rubidium potassium gold phosphide RbKAuP (P2_1/m)
functional: LDA
calculated lowest direct bandgap: 0.797 eV

Cd2Hg3ZnS6 (Cm), at 2 GPa
functional: r2SCAN
V/N: 24.0 A^3/atom

intermetallic NiRh7Pd2 (C2)
functional: PBEsol
cell length a: 4.616 Å
cell length b: 13.36 Å
c: 4.617 Å
ρ: 12.26 g/cm³
mean nearest-neighbor separation: 2.617 Å
interaxial angle β in the conventional cell: 109.3 degrees

barium lead telluride BaPb2Te3 (P-3m1)
functional: vdW-DF-cx
remark: doubtful: it includes the strain energy of another functional's geometry
enthalpy of formation: -0.90 eV atom⁻¹

C14H10Br2 (P2_1/c), at 1.5 GPa
functional: GW (G₀W₀@PBE)
calculated lowest direct bandgap: 5.516 eV

lithium mercury bromide Li2HgBr4 (Fmm2)
functional: r²SCAN+SOC
V/N: 29.2 A^3/atom

diarsenic trisulfide (P-1), -1% equibiaxial strain in (001)
functional: GLLB-SC
calculated lowest direct bandgap: 3.381 eV
measured: unstrained As2S3 (phase not stated): smallest direct gap = 2.9 eV (single crystal, 10 K, strong direct-transition edge, optical absorption)

Ag2MgGeS2Se2 (Fmm2)
functional: PBEsol
enthalpy of formation: -0.47 eV atom⁻¹

thallium vanadium bromide TlVBr6 (F-43m)
functional: PBEsol
enthalpy of formation: -0.82 eV atom⁻¹

intermetallic LaPd4Zn (Cmmm)
functional: PBEsol
V/N: 17.6 A^3/atom

Mn2CrGeS6 (R3)
functional: r2SCAN
V/N: 18.0 A^3/atom

scandium gallium tungsten oxide ScGaWO6 (P-31c)
functional: PET-OMat-S+D3(BJ) (machine-learned potential)
Voigt–Reuss–Hill shear modulus: 81.67 GPa
aggregate Young's modulus Y (VRH): 211.2 GPa
C11: 311.5 GPa
C12: 147.1 GPa
C13: 110.8 GPa
C33: 212.2 GPa